compound, system, theory, remark, Hill-averaged bulk modulus [GPa], "Hill shear modulus, G_H [GPa]"
"tetragonal (P42/nmc) ZrO₂ co-doped with Y on 12.5% and Si on 6.25% of the cation sites, with compensating vacancies on 3.12% of the O sites", "cell and ions relaxed to zero stress, single Zr₂₆Y₄Si₂O₆₂ SQS cell", r²SCAN+rVV10, "not checked against measurements; the tetragonal cell is distorted, and is tetragonal only on average", 182, 37
"Zn-W co-doped m-Hf₀.₅Zr₀.₅O₂ (P21/c), 6.25 cat% Zn and 6.25 cat% W", "cell and ions relaxed to zero stress, single Hf₁₄Zr₁₄Zn₂W₂O₆₄ SQS cell", r²SCAN+rVV10, not checked against measurements, 169, 89
"Al-doped monoclinic ZrO₂ (P21/c) with 12.5% of the cation sites substituted, charge-compensating vacancies on 3.12% of the O sites and the dopants clustered on neighbouring sites", Zr₂₈Al₄O₆₂ cell at its equilibrium lattice parameters, r²SCAN+rVV10, not checked against measurements, 191, 81
polar orthorhombic (Pca21) HfO2 with Na on 6.25% of the cation sites and compensating vacancies on 4.69% of the O sites, "stress-free, one quasi-random Hf30Na2O61 cell", LDA, not checked against measurements; the polar phase is strongly distorted, 196, 88
"monoclinic P21/c Hf₀.₅Zr₀.₅O₂ with 3.12% Ca substitution on the cation sublattice and, on the O sublattice, 1.56% charge-compensating plus 1.56% uncompensated vacancies", "cell and ions relaxed to zero stress, single Zr₁₆Hf₁₅CaO₆₂ SQS cell", r²SCAN+rVV10, not checked against measurements, 176, 91
polar orthorhombic (Pca21) Hf0.5Zr0.5O2 with Sr on 6.25% of the cation sites and Ta on 12.5% of the cation sites, "stress-free, one quasi-random Hf13Zr13Ta4Sr2O64 cell", r²SCAN+rVV10, not checked against measurements, 204, 99
"tetragonal (P42/nmc) Hf₀.₅Zr₀.₅O₂ co-doped with La on 6.25% and Gd on 6.25% of the cation sites, with compensating vacancies on 3.12% of the O sites", "cell and ions relaxed to zero stress, single Hf₁₄Zr₁₄La₂Gd₂O₆₂ SQS cell", r²SCAN+rVV10, "not checked against measurements; the tetragonal cell is distorted, and is tetragonal only on average", 195, 51
"polar o-phase HfO₂ (Pca2_1) doped with Sr on 3.12% of cation sites, with 1.56% of the O sites vacant for charge compensation and a further 1.56% vacant uncompensated", "cell and ions relaxed to zero stress, single Hf₃₁SrO₆₂ SQS cell", r2SCAN, not checked against measurements, 207, 107
polar orthorhombic (Pca21) Hf0.5Zr0.5O2 with La on 3.12% of the cation sites and P on 3.12% of the cation sites, "stress-free, one quasi-random Hf15Zr15LaPO64 cell", r2SCAN, not checked against measurements, 193, 96
"polar o-phase HfO₂ (Pca2_1) doped with Mg on 3.12% of cation sites, with 1.56% of the O sites vacant for charge compensation and a further 3.12% vacant uncompensated", "cell and ions relaxed to zero stress, single Hf₃₁MgO₆₁ SQS cell", HSE06, not checked against measurements, 206, 107
"Hf₀.₅Zr₀.₅O₂ (polar orthorhombic, No. 29) doped with Sc and P on 9.38% and 9.38% of the cation sites respectively", "cell and ions relaxed to zero stress, single Hf₁₃Zr₁₃Sc₃P₃O₆₄ SQS cell", r²SCAN+rVV10, not checked against measurements, 184, 76
"ZrO₂ (polar orthorhombic, No. 29) doped with Ca and Mo on 6.25% and 6.25% of the cation sites respectively", "cell and ions relaxed to zero stress, single Zr₂₈Ca₂Mo₂O₆₄ SQS cell", r²SCAN+rVV10, "not checked against measurements; uncertain, as one strain is very soft", 181, 97
polar orthorhombic (Pca21) Hf0.5Zr0.5O2 with K on 6.25% of the cation sites and compensating vacancies on 4.69% of the O sites, "stress-free, one quasi-random Hf15Zr15K2O61 cell", PBEsol, not checked against measurements; a more distorted form of the stress-free polar phase is lower, 185, 90
polar orthorhombic (Pca21) HfO2 with K on 6.25% of the cation sites and compensating vacancies on 4.69% of the O sites, "stress-free, one quasi-random Hf30K2O61 cell", LDA, not checked against measurements; the polar phase is strongly distorted, 206, 91
polar orthorhombic (Pca21) Hf₀.₅Zr₀.₅O₂ with S on 1.56% of the anion sites, "cell and ions relaxed to zero stress, single Hf₁₆Zr₁₆O₆₃S SQS cell", PBEsol, not checked against measurements, 209, 105
Pca2₁ Hf₀.₇₅Zr₀.₂₅O₂ with 3.12% Ti on the cation sites, "cell and ions relaxed to zero stress, single Hf₂₃Zr₈TiO₆₄ SQS cell", PBEsol, not checked against measurements, 211, 109